rhombohedral BaCaPdCd (space group R3m, #160) was studied in r²SCAN, where its density equals 5.100 g/cm³, its mean distance to the nearest neighbour equals 3.023 Å, its lattice constant a equals 5.089 Å, its lattice constant c equals 17.26 Å and its mean distance from the Ca site to its 6 nearest neighbours equals 3.029 Å.

Within r²SCAN, rhombohedral LuScN2 (space group R3m, #160) is found to have a density of 8.350 g/cm³, a mean distance to the nearest neighbour of 2.303 Å, a lattice constant a of 3.268 Å, a lattice constant c of 63.98 Å and a mean distance from the Lu site to its 6 nearest neighbours of 2.337 Å.